Calculated properties

[r²SCAN] Sc3FeSi3 (scandium iron silicide) (C2/m, monoclinic): maximum integrated spin magnetization within an atomic sphere = 1.72 Bohr magnetons
[r²SCAN+U] RbCeIn2I6 (rubidium cerium indium iodide) (R3, rhombohedral): ΔH_f = -1.2 eV per atom
[r²SCAN] PdCu2Au2 intermetallic (Cmc21, orthorhombic): perceptual lightness L* = 82, CIE 1976 a* coordinate = 0.00, CIE 1976 b* coordinate = 5, CIELAB chroma C* = 5
[HSE] RbAuBr3 (rubidium gold bromide) (C2/m, monoclinic): theoretical energy gap = 0.8 eV